First-principles data

| compound | symmetry | case | method | remark | VBM depth below vacuum [eV] |
|---|---|---|---|---|---|
| MgBe2P2 | P-3m1 | (11-20) surface, 10.9 Å film | BLYP | - | 4.51 |
| Cd3Zn2S2Se3 | R3m | (11-20) surface, 6.1 Å film | GGA-PBEsol | - | 5.76 |
| ordered Ga1.5Al0.5Se0.5Te2.5 | #8 | (010) facet, 8.3 Å thick film | GGA-PBEsol | - | 5.30 |
| AuC2Li | #187 | (11-20) facet, 13.1 Å thick film | GGA-PBEsol | - | 5.94 |
| AlLiSe2 | #33 | (010) facet, 4.1 Å thick film | HSE | - | 6.66 |
| CdGeK2O4 | #82 | (100) facet, 14.7 Å thick film | GGA-PBEsol | - | 5.62 |
| AsBaHMg | #156 | (11-20) facet, 4.5 Å thick film | GGA-PBEsol | - | 3.55 |
| ordered Hf0.5Zr0.5STe | - | isolated sheet | HSE | - | 5.33 |
| wolframite-type MgMoO4 | - | (010) facet, 5.7 Å thick film | r²SCAN | - | 7.36 |
| Ba2Cu2O3 | - | film, in (100) orientation,, thickness: approx. 13 Å, indexing: ordered cell, substitution: Pb for outermost Ba | GGA-PBEsol | - | 4.43 |
| ordered Mg0.8Zn0.2Se | #119 | (100) facet, 4.1 Å thick film | HSE | - | 6.89 |
| Se6TeTi2 | - | substitutional vanadium on the Te site in a sheet, site fraction 1/5 | HSE | doubtful | 5.96 |